| crystal | space group | method | electrons per atom (filled shells, Ge 4s) | band centre from the valence band top (filled shells, Ge 4s) [eV] | electrons per atom (filled shells, Ge 4p) | electrons per atom (filled shells, S 3p) | band centre from the valence band top (filled shells, S 3p) [eV] |
|---|---|---|---|---|---|---|---|
| Li2BeGeS4 | I-4 | r2SCAN meta-GGA | 1.2 | -9.40 | 2.2 | 4.8 | -1.91 |